DFT results

HSE06+D3 gives Ag2SeS3Ta2O14 in Pm an energy relative to the composition-weighted average of AgSe2TaO7 and AgS2TaO7 in their Cmcm forms of 0.707 meV atom⁻¹.

rev-vdW-DF2 gives AgSeSTaO7 in Ama2, #40 an energy relative to the composition-weighted average of AgSe2TaO7 and AgS2TaO7 in their Cmcm forms of 3.194 meV atom⁻¹.